DFT results

r2SCAN run on monoclinic YAl3N4 (space group Cm, No. 8), point defect Be(Al), atomically ordered alloy, substitution at the 2a Wyckoff site, 4 neighbouring N atoms, average site–N distance 1.92 Å (remark: this charge state isn't settled) finished: dNN(Be–N) at q = -1 = 1.65 Å, magnitude of the Be displacement from its lattice site for defect charge -1 = 1.09 Å